| Crystal | Space group | System | Method | Remark | Result |
|---|---|---|---|---|---|
| simple cubic bismuth | Pm-3m | - | r2SCAN+D4 | - | electronic DOS in a window of about ±0.2 eV centered on the Fermi energy 0.509 states/eV per atom; average Fermi velocity 17.92 10⁵ m/s |
| eta-InCu2 | - | at a pressure of 6 GPa | AM05 | - | electronic DOS in a window of about ±0.2 eV centered on the Fermi energy 0.171 states/eV per atom |
| PbSiCSn | R3m | lattice fixed to that of GeSiCSn | LDA | - | electronic DOS in a window of about ±0.2 eV centered on the Fermi energy 0.325 states/eV per atom |
| AsTe | Fm-3m | +0.5% (001) biaxial strain | revTPSS | - | electronic DOS in a window of about ±0.2 eV centered on the Fermi energy 0.531 states/eV per atom; average Fermi velocity 15.05 10⁵ m/s; strain energy per atom 0.610 meV atom⁻¹; ⟨σ∥⟩ (tension positive) 0.775 GPa |
| InAlO3 | Pm-3m | at 6 GPa | PBEsol | - | electronic DOS in a window of about ±0.2 eV centered on the Fermi energy 0.240 states/eV per atom |
| Pd3NiGe4 | Pm | at 2.5 GPa | RPBE | - | electronic DOS in a window of about ±0.2 eV centered on the Fermi energy 0.308 states/eV per atom |
| Al3Ni3TaTi | R3m | - | r2SCAN+rVV10 | - | electronic DOS in a window of about ±0.2 eV centered on the Fermi energy 0.280 states/eV per atom |
| Pt2SnSe6 | P-3m1 | (0001) biaxial strain, ε∥ = +3%, ε⊥ = 0 | rev-vdW-DF2 | - | electronic DOS in a window of about ±0.2 eV centered on the Fermi energy 0.185 states/eV per atom; strain energy per atom 21.76 meV atom⁻¹; ⟨σ∥⟩ (tension positive) 5.016 GPa |
| InBN2 | P3m1 | - | r2SCAN+rVV10 | - | electronic DOS in a window of about ±0.2 eV centered on the Fermi energy 0.552 states/eV per atom; average Fermi velocity 3.155 10⁵ m/s |
| CoPtGeSi | Pmn21 | - | PBEsol | - | electronic DOS in a window of about ±0.2 eV centered on the Fermi energy 0.217 states/eV per atom |
| ZrCd2 | I4/mmm | +3% biaxial strain in the (001) plane | revTPSS | - | electronic DOS in a window of about ±0.2 eV centered on the Fermi energy 0.699 states/eV per atom; average Fermi velocity 4.907 10⁵ m/s |
| NiCoK2F6 | P4/mmm | - | LDA | doubtful: a missing or small moment may come from starting with too little spin, or none | electronic DOS in a window of about ±0.2 eV centered on the Fermi energy 0.674 states/eV per atom |